| Compound | Space group | Case | Theory | Remark | Result |
|---|---|---|---|---|---|
| indium-doped wurtzite GaN (8.33% of cation sites) | - | (0001) film at -3% biaxial strain, one quasi-random Ga44In4N48 cell | DFT-LDA | not checked against measurements | lattice constant a 3.086 Å; lattice constant c 5.266 Å |
| monoclinic hafnium oxide | P2₁/c | Ti at an interstitial site (Tiᵢ), charge +3, spin 1/2, about C1 symmetry, nucleus: Hf with 7 O at 2.02 to 2.28 Å, 3.44 Å from the atom with the most spin | PBEsol on HSE06 geometries | - | net spin on the atom (in its Voronoi cell) 0.004 electrons |
| H/Si(001)-(2×1), H-covered everywhere but the reaction site | - | reaction Si2H6(g) → SiH3* + SiH3* (dissociative adsorption; SiH3 goes to the As atom and SiH3 to the Si atom) at the two atoms of one dimer (bare Si and bare As), 2.36 nm² cell | HSE06-D3(BJ)//r2SCAN+rVV10 with a ωB97M-V cluster correction | r2SCAN+rVV10 missed its lab check on barriers | activation barrier (from the adsorbed state) 0.60 eV; transition-state energy (relative to the separated reactants) 0.14 eV; overall barrier (largest rise from any state to a later one) 0.60 eV |
| splitting of cyclo[C(CH₂CH₃)(SiCl)CHCHCHCH] into cyclo[C(CH₂CH₃)(Si)CHCHCHCH] and atomic chlorine on silicon-terminated IrSi(011) (all species adsorbed, axes b < a < c) | - | - | RPBE//rev-vdW-DF2 | the saddle has no imaginary mode on a rigid slab | activation barrier from the adsorbed reactant 0.02 eV |
| gas-phase dissociation BBr3(SMe2) → BBr3 + Me2S | - | - | PBE0-D3(BJ)//ωB97X-D3(BJ) | not checked against measurements | bond dissociation energy at 0 K 0.92 eV |
| Cu (copper) | Fm3̄m | vacancy-assisted Ru migration, on Cu's site, paired with a vacancy of Cu | RPBE on r2SCAN geometries | the same calculation in r2SCAN missed its lab check on differences between solutes | activation energy of diffusion with equilibrium vacancies 2.12 eV; activation energy of diffusion at a fixed vacancy concentration 1.15 eV |
| RuAl (ruthenium aluminide) | Pm3̄m | substitutional Mo on the Ru sublattice at an anti-phase boundary on (110), with a shift of 1/2[1-11], after sliding sideways from the ideal structure | r²SCAN | not checked against measurements; the reference site may not be converged | segregation energy (on the site nearest the fault plane, negative if bound) -0.339 eV |
| reaction Ru(EtCp)2* + O* → Ru(EtCp)* + cyclo[C(CH2CH3)(O)CHCHCHCH]* on Ru(10-15) | - | - | optB88-vdW//rev-vdW-DF2 | this method puts whole depositions too far uphill | reaction energy (each species adsorbed separately) -1.08 eV |